{"formula": "aluminum arsenide", "sg": "F-43m, #216", "case": "Al recoil, bonded to 4 As, 144-atom cell at 0 K, kicked along [-1 1 0.2], 43° from pointing at a bonded neighbour, on a line that passes 0.6 Å from the Al atom 4.0 Å ahead, one trajectory after a recoil of 10.9 eV", "xc": "r2SCAN molecular dynamics", "PKA kinetic energy at t = 407.23 fs [eV]": 0.24}